Calculated properties

| Formula | Case | Method | Remark | Result |
|---|---|---|---|---|
| one Ir atom on free-standing pristine monolayer 1T-PtS2 | - | HSE06+rVV10 on r2SCAN+rVV10 geometries | not checked against measurements; a trap on the path costs more to leave | out-of-plane migration barrier through the layer from the landing site 2.09 eV |
| a-GaZnO (Ga:Zn = 1:5) | O atom (bonded to 4 Zn; 3.56 Å from the defect) at interstitial H (charge +1; as a hydroxyl; nearest metals Zn at 2.4 Å, Zn at 2.4 Å, Zn at 2.6 Å, Zn at 2.8 Å and Zn at 2.8 Å) | r2SCAN | not checked against measurements; a learned potential made the glass; includes a lasting rearrangement of the glass; without the cell's charged background, about 0.2 eV higher per unit of positive charge; with the core hole its sign may differ | initial-state O 1s core-level binding energy shift relative to the O average in the defect-free film 0.15 eV; O 1s binding energy shift in the initial-state approximation, relative to the same atom without the defect 0.07 eV |